DFT results

| Compound | Case | Functional | Remark | Result |
|---|---|---|---|---|
| freestanding (101)-oriented tetragonal ZrO2 (P42/nmc) thin film with a thickness of 5 cation layers | hkl in the 3.6 × 3.6 × 5.2 Å cell setting, 2×1 surface supercell, pristine surfaces | r²SCAN on r²SCAN+rVV10 geometries | not checked against measurements | surface energy per unit area (mean of both faces) 1.24 J/m^2; ΔE_tot w.r.t. the bulk P21/c phase 431.1 meV per cation; total energy of the corresponding bulk phase relative to the bulk m-phase (P21/c) 79.8 meV per cation; absolute vacuum-level difference between the two surfaces 0.00 eV |
| a free-standing (211) film of 5 cation layers cut from antipolar orthorhombic (Pbca) HfO2 | indexed on a 10.0 × 5.2 × 5.0 Å cell, with 8 H2O taken up on each face per 89 Å² cell | r²SCAN on r²SCAN+rVV10 geometries | the same calculation in r2SCAN+rVV10 missed its lab check | surface energy per unit area (mean of both faces, relative to the crystal and free H2O at 0 K) -0.29 J/m^2; ΔE_ads per H2O vs. the bare slab (exothermic if negative) -1.165 eV |
| isolated slab with 5 metal-atom layers built from bulk P21/c Hf0.5Zr0.5O2 in the (-111) orientation | Hf and Zr alternating plane by plane, 1 surface O swapped for 2 Cl apiece on each side of a cell of area 44 Å² | PBEsol on r²SCAN+rVV10 geometries | not checked against measurements | surface energy per unit area (mean of both faces, relative to the crystal and free HCl and H2O at 0 K) 0.43 J/m^2; relative energy (references: monoclinic P21/c bulk, free HCl and free H2O, 0 K) 118.6 meV per cation; surface reaction energy for HCl on the bare film, per O swapped for 2 Cl with H2O eliminated (negative if downhill) -1.906 eV; absolute vacuum-level difference between the two surfaces 0.02 eV |